{"compound": "gaseous ReCl5", "system": "name: rhenium pentachloride", "method": "r2SCAN-D4//ωB97X-D3(BJ)", "remark": "the singlet is spin-contaminated, so the true gap is probably about twice this", "singlet–triplet electronic energy gap (ES − ET) [eV]": 0.28}
{"compound": "interstitially incorporated Na in amorphous La2Si2O7", "system": "defect charge +1, EF at mid-gap, mean over cells (lowest-energy site in each)", "method": "PBEsol on r2SCAN geometries", "remark": "not checked against measurements; a learned potential made the glass", "dissolution energy relative to bulk Na [eV]": -1.74, "E_sol vs. isolated Na atom [eV]": -2.89}
{"compound": "amorphous indium gallium zinc oxide with an atomic ratio of In:Ga:Zn = 3:1:2", "system": "O atom (neighbours Zn at 1.92 Å (which has 4 O), Zn at 2.07 Å (5 O), In at 2.15 Å (5 O), In at 2.24 Å (6 O); 2.36 Å from the defect) with the most spin in its sphere at interstitial H (charge 0; as H on metal; nearest metals Zn at 1.7 Å, In at 1.9 Å, In at 2.8 Å, Zn at 2.9 Å and Zn at 3.0 Å)", "method": "DFT-r2SCAN", "remark": "a learned potential made the glass; the structure isn't a minimum in HSE06; this form is never the stable one in HSE06", "A_iso(¹⁷O) [MHz]": -20.8, "¹⁷O hyperfine tensor eigenvalue closest to zero [MHz]": 8.9, "principal ¹⁷O HFCC (middle in magnitude) [MHz]": 9.4, "oxygen-17 principal hyperfine parameter A of largest magnitude [MHz]": -80.7}
{"compound": "cubic copper", "space_group": "No. 225", "system": "freestanding [110]-oriented nanowire, 0.63 nm in diameter,, periodic cell containing 7 atoms", "method": "DFT-r2SCAN", "broken-bond fraction of the ideal bulk-truncated structure (bulk bonds ≤ 3.03 Å) [%]": 36, "undercoordinated atom fraction (as cut, before relaxation) [%]": 86}
{"compound": "amorphous SiO2 surface bearing 1.4 free OH groups per square nanometer", "system": "etch step (*O)SiF3 + HF(g) + H2O(g) → *OH + H2O(g) + SiF4(g) (HF breaking the last Si-O back bond, with H2O as the proton's relay; once the site has reacted with 2 HF), at the silicon atom originally bound to fluorine at 1.56, 1.57 and 1.58 Å and to oxygen at 1.59 Å, with the 1.59 Å bond being cleaved, 1.45 nm² slab model", "method": "r2SCAN+rVV10", "remark": "one patch of a glass that a learned potential made; one site of one small amorphous model; the surface is metastable, as it has a lower form", "change in zero-point energy from isolated reactants to isolated products [eV]": 0.06}
{"compound": "InGaZnO4 (amorphous)", "system": "Ga atom (bonded to 5 O; 3.48 Å from the defect) at an O vacancy holding one H (charge +1; as H on metal; the missing O was bonded to 1 In, 2 Ga and 1 Zn; nearest metals Ga at 1.9 Å, Zn at 2.1 Å, In at 2.3 Å, Ga at 2.5 Å and Ga at 2.9 Å)", "method": "DFT-r2SCAN", "remark": "such values missed their lab check; a learned potential made the glass", "gallium-71 quadrupolar coupling C_Q [MHz]": -13.3, "ηQ": 0.73}
{"compound": "dissociation of adsorbed AlH2 into adsorbed AlH and H on Pt(111)", "method": "harmonic transition-state theory on rev-vdW-DF2", "remark": "this method missed its lab check on barriers; a bond is so stretched that an adsorbate may be little more than its pieces", "log10 kf(200 °C) in s⁻¹": 12.6, "log10 kf(300 °C) in s⁻¹": 12.7, "log10 kf(400 °C) in s⁻¹": 12.7}
{"compound": "reaction Ti(NH2)(Cp)* + H* → Ti(NH2)* + CpH* on N/Ti-terminated TiN(100)", "method": "harmonic transition-state theory on rev-vdW-DF2", "remark": "this method missed its lab check on barriers; a lower minimum lies just before the saddle; only an estimate, as no saddle converged", "log10 of the forward rate coefficient in s⁻¹ per surface site at 200 °C, for unit coverages of the reactants": -12.4, "log10 of the forward rate coefficient in s⁻¹ per surface site at 300 °C, for unit coverages of the reactants": -7.9, "log10 of the forward rate coefficient in s⁻¹ per surface site at 400 °C, for unit coverages of the reactants": -4.8}
{"compound": "orthorhombic B1 Ru1 Ta1", "space_group": "No. 51", "system": "r2SCAN-relaxed structure, b < c < a", "method": "DFT-HSE06", "ballistic conductance per unit area across the (111) plane [×10¹⁵ S/m²]": 0.688}
{"compound": "the gas-phase dissociative ionization e⁻ + NbBr4 → NbBr3⁺ + Br + 2 e⁻", "method": "B2GP-PLYP-D3(BJ)//ωB97X-D3(BJ)", "remark": "not checked against measurements", "minimum energy thermochemically required for the reaction at 0 K [eV]": 11.25}
{"compound": "one excess Li atom in amorphous carbon hydrogenated to 36 at.% H", "system": "EF at midgap", "method": "DD-PBE0 on r2SCAN geometries", "remark": "not checked against measurements; the glass is a bond-switching model; no lower charge was tried", "energetically favoured charge state [e]": 1}
{"compound": "a single H adatom on Al(111)", "method": "r2SCAN+rVV10", "shortest interatomic distance to Al at the top of the lowest hopping barrier [Å]": 1.66, "adatom height at the transition state of the easiest hop, relative to the clean surface's outermost atom [Å]": 1.50, "adatom spin moment magnitude (Hirshfeld) at the lowest-barrier hopping saddle point [μB]": 0.00}